First-principles data

niobium tungsten oxide Nb₃WO₈ [Immm, orthorhombic] by SCAN → average DOS within approximately ±0.4 eV of the Fermi level 0.406 states/eV per atom
molybdenum rhenium sulfide Mo₃ReS₈ [P-6m2, hexagonal], biaxially strained by -2.4% in the (0001) plane by rev-vdW-DF2 → average DOS within approximately ±0.4 eV of the Fermi level 0.235 states/eV per atom
zirconium titanium germanide ZrTi₉Ge₆ [Amm2, orthorhombic], biaxially strained by -0.8% in the (010) plane by PBE → average DOS within approximately ±0.4 eV of the Fermi level 0.734 states/eV per atom, energy difference ΔE with respect to the unstrained lattice 1.695 meV atom⁻¹, average in-plane stress (σ_xx + σ_yy)/2 (tensile > 0) -2.064 GPa
SiNb2N3 [P-3m1], -2.4% biaxial strain in the (0001) plane by LAK → average DOS within approximately ±0.4 eV of the Fermi level 0.286 states/eV per atom